r2SCAN predicts that monoclinic Cd2Sn2AsSb3 in C2, monoclinic has a lattice constant a of 14.20 Å, a lattice constant b of 6.488 Å, a lattice constant c of 6.452 Å, a density of 5.631 g/cm³, a mean distance to the nearest neighbour of 2.723 Å and a β of the conventional cell of 116.5 °. r2SCAN gives monoclinic Sr12Si3GeO4 in Pm, monoclinic (+1.5% uniaxial strain along [001]) a lattice constant a of 7.103 Å, a lattice constant b of 10.09 Å, a lattice constant c of 7.263 Å, a density of 4.057 g/cm³, a mean distance to the nearest neighbour of 2.692 Å and a shortest distance from Sr to its first shell of neighbours of 2.560 Å. r2SCAN gives Cd3HgS2Se2 in R3m a lattice constant a of 4.262 Å, a lattice constant c of 41.75 Å, a density of 5.764 g/cm³ and a mean distance to the nearest neighbour of 2.592 Å. PBEsol predicts that rhombohedral PtPd2Ni4 in R3m, rhombohedral (no spin) has a lattice constant a of 2.640 Å, a lattice constant c of 43.25 Å, a density of 12.26 g/cm³ and a mean distance to the nearest neighbour of 2.532 Å. r2SCAN predicts that monoclinic Ba5BiPO2 in Cm, monoclinic (remark: doubtful: two programs disagree under PBEsol) has a lattice constant a of 14.29 Å and a mean distance to the nearest neighbour of 2.712 Å. r2SCAN predicts that tetragonal Ba2Pt3AgSn4 in P-4m2, tetragonal has a lattice constant a of 4.796 Å, a lattice constant c of 10.74 Å, a density of 9.695 g/cm³ and a mean distance to the nearest neighbour of 2.898 Å. r2SCAN predicts that BaNb4O6 in P4/mmm has a lattice constant a of 4.191 Å, a lattice constant c of 8.215 Å, a density of 6.961 g/cm³ and a mean distance to the nearest neighbour of 2.166 Å. Experimentally, it has a = 4.182, c = 8.213 Å (X-ray diffraction). PBEsol gives LiZn2GaO4 in I-42m a lattice constant a of 4.518 Å, a lattice constant c of 8.870 Å, a density of 4.979 g/cm³ and a mean distance to the nearest neighbour of 1.903 Å. r2SCAN gives Co2Cu3In5 in P3m1 (at 16 GPa) a lattice constant a of 2.919 Å, a lattice constant c of 20.78 Å, a density of 9.561 g/cm³, a mean distance to the nearest neighbour of 2.568 Å, a shortest distance from Cu to its first shell of neighbours of 2.384 Å and a longest distance from Cu to its first shell of neighbours of 2.637 Å. r2SCAN predicts that trigonal Ge4SiC in P3m1, trigonal (at 15 GPa) has a lattice constant a of 3.534 Å, a lattice constant c of 9.000 Å, a density of 5.640 g/cm³, a mean distance to the nearest neighbour of 2.137 Å, a shortest distance from Si to its first shell of neighbours of 2.092 Å and a longest distance from Si to its first shell of neighbours of 2.285 Å. HSE06 gives monoclinic Sc4As2Se3 in C2/m, monoclinic (+3% uniaxial strain along [010]) a lattice constant a of 12.74 Å, a lattice constant b of 4.011 Å, a lattice constant c of 9.609 Å, a density of 4.440 g/cm³, a mean distance to the nearest neighbour of 2.637 Å and a shortest distance from As to its first shell of neighbours of 2.548 Å. r2SCAN gives rhombohedral Hf2Si3C2Ge3 in R3m, rhombohedral a lattice constant a of 3.442 Å, a lattice constant c of 52.00 Å, a density of 6.380 g/cm³ and a mean distance to the nearest neighbour of 2.171 Å. PBEsol gives orthorhombic Cd3MnS3Se in Amm2, orthorhombic (+1% biaxial strain in the (001) plane) a lattice constant a of 4.161 Å, a lattice constant b of 8.305 Å, a lattice constant c of 11.43 Å, a density of 4.769 g/cm³, a mean distance to the nearest neighbour of 2.485 Å and a shortest distance from S to its first shell of neighbours of 2.410 Å. r2SCAN predicts that tetragonal Ca6SnSiO2 in P4/mmm, tetragonal (-2.4% biaxial strain in the (110) plane) has a lattice constant a of 6.703 Å, a lattice constant c of 4.648 Å, a density of 3.335 g/cm³, a mean distance to the nearest neighbour of 2.536 Å, a shortest distance from Si to its first shell of neighbours of 3.240 Å and a longest distance from Si to its first shell of neighbours of 3.352 Å. r2SCAN gives PbO2 in Pnma a lattice constant a of 8.101 Å, a lattice constant b of 3.521 Å, a lattice constant c of 5.643 Å, a density of 9.871 g/cm³ and a mean distance to the nearest neighbour of 2.216 Å. In the lab, PbO2 (plattnerite (tetragonal), P42/mnm) shows a density of 9.4 g/cm³. r2SCAN gives hexagonal diamond Si in P63/mmc a lattice constant a of 3.829 Å, a lattice constant c of 6.336 Å, a density of 2.318 g/cm³ and a mean distance to the nearest neighbour of 2.351 Å. Experiment gives Si (P63/mmc) a = 3.8, c = 6.28 Å (δ-Si, α-La type, decompressed from β-Si). Experiment gives Si (phase not stated) a density of 2.33 g/cm³ (77 K). PBEsol gives PtNi in Pmmn (-1% uniaxial strain along [001]) a lattice constant a of 2.673 Å, a lattice constant b of 3.713 Å, a lattice constant c of 5.198 Å, a density of 16.34 g/cm³, a mean distance to the nearest neighbour of 2.496 Å and a shortest distance from Pt to its first shell of neighbours of 2.496 Å. r2SCAN gives orthorhombic Ni2PdSn in Ama2, orthorhombic (at 4 GPa) a lattice constant a of 4.315 Å, a lattice constant b of 9.379 Å, a lattice constant c of 5.348 Å, a density of 10.51 g/cm³, a mean distance to the nearest neighbour of 2.573 Å and a mean distance from the Pd site to its 12 nearest neighbours of 2.683 Å. HSE06 gives vacancy-ordered double perovskite Rb2SeBr6 in Fm-3m, cubic (at 2 GPa) a lattice constant a of 10.31 Å, a density of 4.415 g/cm³, a mean distance to the nearest neighbour of 2.789 Å, a shortest distance from Rb to its first shell of neighbours of 3.647 Å, a longest distance from Rb to its first shell of neighbours of 3.647 Å and a change in volume of -11.81 %. r2SCAN gives Nb3MoAs6 in Cm (at 6 GPa) a lattice constant a of 13.38 Å, a lattice constant b of 3.279 Å, a lattice constant c of 9.772 Å, a density of 7.694 g/cm³, a mean distance to the nearest neighbour of 2.532 Å and a shortest distance from Nb to its first shell of neighbours of 2.534 Å. PBEsol gives orthorhombic Fe3Co3Pt2 in Pmm2, orthorhombic a lattice constant a of 4.155 Å, a lattice constant b of 5.139 Å, a lattice constant c of 4.484 Å, a density of 12.74 g/cm³ and a mean distance to the nearest neighbour of 2.518 Å. r2SCAN predicts that monoclinic SrCd2YTe4 in P2/m, monoclinic has a lattice constant a of 7.769 Å, a lattice constant b of 4.413 Å, a lattice constant c of 7.962 Å, a density of 5.880 g/cm³ and a mean distance to the nearest neighbour of 3.125 Å. r2SCAN gives orthorhombic In5GaP5As in Pmm2, orthorhombic a lattice constant a of 4.140 Å, a lattice constant b of 4.140 Å, a lattice constant c of 17.65 Å, a density of 4.794 g/cm³ and a mean distance to the nearest neighbour of 2.525 Å. PBEsol predicts that tetragonal TiCo3Al2 in P4/mmm, tetragonal has a lattice constant a of 2.898 Å, a lattice constant c of 8.400 Å, a density of 6.557 g/cm³ and a mean distance to the nearest neighbour of 2.471 Å.